Computed values

1. Cd2PtY3 (P-3m1, no. 164): SCAN (remark: doubtful: it includes the strain energy of another functional's geometry) formation enthalpy -0.80 eV per atom
2. Cu2PtTa (Pmmn, no. 59): DFT-LDA electronic DOS in a window of about ±0.2 eV centered on the Fermi energy 0.446 states/eV per atom
3. C5H4F2OS2 (C2/c), +0.5% biaxial strain in the (100) plane: HSE06+D3 maximum first-shell H–neighbour separation r_max 1.090 Å
4. ordered Hf0.5Zr0.5Mo2O8 (C2/m, no. 12), [100] axis strained uniaxially by +2%: DFT (PBEsol) (remark: doubtful) directional harmonic mean hole mass ⟨1/mh*⟩⁻¹ 2.468 m_0
5. Hf3InP (Cmcm, no. 63), [010] axis strained uniaxially by +1.6%: r2SCAN meta-GGA lattice parameter a 3.559 Å, b 12.05 Å, lattice parameter c 9.715 Å, crystal density 10.86 g/cc, mean NN distance 2.593 Å, minimum first-shell coordination distance d_min of Hf 2.475 Å
6. ordered YAs0.5Sb0.5 (P3m1, no. 156), under 1.5 GPa pressure: r2SCAN meta-GGA lattice parameter a 4.188 Å, lattice parameter c 14.27 Å, crystal density 5.739 g/cc, mean NN distance 2.977 Å, minimum first-shell coordination distance d_min of As 2.902 Å, maximum first-shell As–neighbour separation r_max 2.989 Å
7. InPt2U (I4/mmm, no. 139), (001) biaxial strain, ε = +1%: OFR2 magnetic moment 0.00 μB per atom
8. Ba4BiNiO8 (Cmmm, no. 65), +4.5% strain along [001], no Poisson relaxation: MACE-MPA-0 (machine-learned potential) E_strain 11.52 meV per atom, uniaxial stress (+ tensile, − compressive) 4.489 GPa